ScVB2O6 (R-3) by DFT-r2SCAN -> largest local magnetic moment (spin contribution) 1.577 Bohr magnetons